amorphous Ga-Zn oxide (Ga:Zn = 5:1), Ga atom (bonded to 4 O; 2.43 Å from the defect) at interstitial H (charge -1; as a hydroxyl; nearest metals Ga at 2.4 Å, Ga at 2.5 Å, Ga at 2.8 Å, Ga at 3.0 Å and Ga at 3.2 Å) by r2SCAN (remark: such values missed their lab check; a learned potential made the glass; metals trap two of the electrons; includes a lasting rearrangement of the glass) => ⁷¹Ga C_Q 18.3 MHz, asymmetry parameter of the nuclear quadrupole interaction 0.39